DFT results

According to r²SCAN, tetragonal RhRu₂V in P4/mmm, no. 123 has an unscreened Drude ħω_p of 7.11 eV, a lowest plasmon energy of 9.88 eV, a −Re(ε)/Im(ε) at a wavelength of 633 nm of 0.12, a solar energy absorption of an opaque layer of 26 %, a luminous transmittance of a 10 nm thick film of 6 % and a hyperbolic spectral bandwidth Δ(ħω) of 0.00 eV.
According to HSE, monoclinic ISe₄V in C2/c, no. 15 has a calculated bandgap energy of 0.00 eV.
According to r²SCAN, orthorhombic FeScZr₃ in Pnma, no. 62 has a density of states at the Fermi level of 0.89 per eV per atom.
At the r²SCAN level, Zr3Ni2Ge4 in C2/m shows a mean interband ε″ (800–2500 nm) of 33.
According to r²SCAN, orthorhombic O₇Tl₃W in Cmcm, no. 63 has a 6s orbital population per Tl atom (occupied states) of 1.0, an occupied Tl 6s band center relative to the Fermi level of -6.12 eV, a 6p orbital population per Tl atom (occupied states) of 0.7, an occupied Tl 6p band center relative to the Fermi level of -4.55 eV, a 5d orbital population per W atom (occupied states) of 3.0 and an occupied W 5d band center relative to the Fermi level of -6.14 eV.
According to r²SCAN, monoclinic In₄Mg₂Y₃ in C2/m, no. 12 has a ρλ along the worst axis of 25.2 ×10⁻¹⁶ Ω m².
According to r²SCAN, Y3Ir2Ge2 in Pbcm has a net spin magnetisation including spin-orbit coupling of 0.54 μB per formula unit.
According to r²SCAN, tetragonal Rh₄Sb in I4/m, no. 87 has a formation energy per atom of -0.17 eV/atom.
According to r²SCAN, orthorhombic Co₂GaY in Pmma, no. 51 has a mean Y Bader volume of 15.7 Å3, a mean Co Bader volume of 14.0 Å3 and a mean Ga Bader volume of 22.2 Å3.
According to r²SCAN, MgPtAu in Cmcm has a mean Mg Bader volume of 5.4 Å3, a mean Pt Bader volume of 20.2 Å3 and a mean Au Bader volume of 23.7 Å3.
According to r²SCAN+rVV10, monoclinic C₄H₁₂Cl₄S₂Sn in P2₁/c, no. 14 has a valence-band hole effective mass at an angle of 12° to a of 1.7 m₀, a hole effective mass along b of 1.8 m₀ and a valence-band hole effective mass at an angle of 12° to the reciprocal axis c* of 4.5 m₀.
At the r²SCAN level, tetragonal Fe₂Ge₂Sm in I4/mmm, no. 139 shows a hyperbolic spectral bandwidth Δ(ħω) of 0.00 eV and a mean interband ε″ (800–2500 nm) of 26.